formula, symmetry, system, theory, result
Ca(SCN)2, C2/c, -, r2SCAN+rVV10, crystal density 2.20 g cm⁻³; ΔE vs. competing phases 188 meV atom⁻¹; energy of cohesion 5.30 eV/atom
orthorhombic Cr2Zr2GeO12, Pbcn, -, r²SCAN, cell volume per atom 17 A^3/atom
Mg3CdS4, P-43m, -, DD-r2SCANH with spin-orbit coupling, DD-r2SCANH minimum direct gap minus fundamental gap 0.00 eV
monoclinic Y4Al2O9, -, (20-1) surface plane, r²SCAN, ionisation energy 5.4 eV
rhombohedral Ag3InF6, R-3, -, DD-RSH-CAM with spin-orbit coupling, theoretical VBM–CBM gap 5.2 eV
tetragonal MgCoCrO4, P4122, -, r²SCAN, modulus of rigidity (G) 74 GPa; tensile modulus 198 GPa
tetragonal Al2MoO6, P42/mnm, -, GGA-PBEsol, bulk modulus 223 GPa
rhombohedral CaSiTe3, R-3, (0001) surface plane, r2SCAN+rVV10, workfunction 6.2 eV
tetragonal MgAl2Te4, I-4, (100) surface plane, r2SCAN+rVV10, surface energy per unit area 0.6 J/m2
cubic Th3Ni3Sb4, I-43d, -, r²SCAN, modulus of rigidity (G) 69 GPa; tensile modulus 171 GPa
rhombohedral Ti3Ga2N2, R-3m, (10-17) surface plane, r²SCAN, surface energy per unit area 1.2 J/m2
cubic Ca4N2Se, Fd-3m, -, r2SCAN+rVV10, bulk modulus 62 GPa
CaLa15ThIr15O48, P1, -, r2SCANh, E_f -2.4 eV/atom
Au2SiS3, P-1, "gap: HSE06, wavelength: 589, thickness: 500", "r2SCAN+rVV10 with independent particles and HSE06's gap, at 589 nm", sub-direct-gap refractive index n(589 nm) 2.47; birefringence at 589 nm (if below the direct band gap) 0.142
tetragonal ZrTiBi, I4/mmm, -, r2SCAN+rVV10, theoretical VBM–CBM gap 0.0 eV
rhombohedral InAlO3, R-3, interstitial H atom, the study of a defect in DD-RSH-CAM (with r2SCAN's lattice and size correction), "interstitial H donor level below the CBM (DD-RSH-CAM) 0.21 eV; defect acceptor ionization energy E_A − E_V from DD-RSH-CAM 5.51 eV; deepest defect level from the nearest band edge (DD-RSH-CAM) 0.21 eV; H⁺ interstitial formation energy for E_F at the top of the valence band (DD-RSH-CAM, chemical potential set by H2 gas) -3.11 eV"